Simulation summary

* Nb7Sb8Te6 in Im-3m: DFT (r2SCAN) modulus of rigidity 66 GPa, Young's modulus 163 GPa
* In2SiO3 in Pnma: DFT (r2SCAN) net spin moment 0.00 μ_B/atom
* Zn2InAsN4 in I-42m: diffusion Monte Carlo on cohesion (with LDA's fixed nodes) cohesive energy E_coh from diffusion quantum Monte Carlo 3.59 eV per atom
* Ta6GeBi in I4/mmm: DFT (r2SCAN) mean atomic volume 19.7 Å³/atom
* MgAl2(CN2)4(10-10) surface in R-3m: r2SCAN+rVV10 E_surf 0.72 J/m²
* CuSc2TaN4 in P21/m: DFT (r2SCAN) formation energy from the elements -1.39 eV per atom
* NiTeSe5 in P1: r2SCAN+rVV10 formation energy from the elements -0.11 eV per atom
* TiGeRuO6 in P21: DFT (r2SCAN) maximum atomic magnetic moment μ_max 1.03 μB, saturation magnetic polarisation Js 0.00 T
* ZrTi3Mn4Fe4(102) surface in P-4m2: DFT (r2SCAN) E_surf 2.30 J/m²
* Co3Zn in Fm-3m: DFT (r2SCAN) bulk modulus 187 GPa
* TiNbN2 in R-3m: DFT (r2SCAN) net spin moment 0.00 μ_B/atom
* ScAl(BO3)2 in R-3: DFT (r2SCAN) volumetric mass density 3.53 g/cc, formation energy ΔEcp relative to the most competing phases 2 meV per atom, cohesive energy 6.82 eV per atom
* MoC in P42mc: DFT (r2SCAN) modulus of rigidity 255.3 GPa, Young's modulus 622 GPa
* Sr8CoBi3N3 in P4/mmm: r2SCAN+rVV10 volumetric mass density 5.94 g/cc, formation energy ΔEcp relative to the most competing phases 14 meV per atom, cohesive energy 3.83 eV per atom, DOS at the Fermi level 0.09 per eV per atom
* ScAuSi(111) surface in F-43m: DFT (r2SCAN) (remark: may be polar) E_surf 1.52 J/m²
* Nb2V10Au3Hg in Pmmm, u: 4.5, double counting: fixed, bands: r2scan, kelvin: 600: r2SCAN+DMFT at 600 K with U = 4.5 eV and a fixed double counting, paramagnetic paramagnetic DMFT band gap 0.0 eV, effective mass enhancement from dynamical mean-field theory 1.42, γ_DMFT per f.u. 100.5 mJ/(mol K²), largest screened local moment along one axis from paramagnetic DMFT 0.51 μB, maximum root-mean-square z component of the instantaneous local moment in DMFT 1.95 μB
* Rh2OS2 in P2_1/m: r2SCAN+rVV10 mean atomic volume 15.1 Å³/atom
* Ta2MoFe6 in R-3m: DFT (r2SCAN) formation energy from the elements -0.03 eV per atom
* AgAs2P in I-42d: r2SCAN+rVV10 mean atomic volume 22.3 Å³/atom
* LaMg2H7 in P4_12_12: DFT (r2SCAN) H2 release energy 0.80 eV per molecule, first-step weight loss due to H2 release 2.07 %
* In2IrO5 in Pnma: DFT (r2SCAN) theoretical VBM–CBM gap 0.00 eV
* ZnGaCN3 in Cc: HSE06+D3 theoretical lowest direct bandgap 4.24 eV, volumetric mass density 5.09 g/cc
* CrRuO5 in P-42_1m: r2SCAN+rVV10 maximum atomic magnetic moment μ_max 1.87 μB, saturation magnetic polarisation Js 0.30 T, abs(P(EF)) 97 %
* Hf2SnO5 in R3m: r2SCAN+rVV10 formation energy from the elements -3.06 eV per atom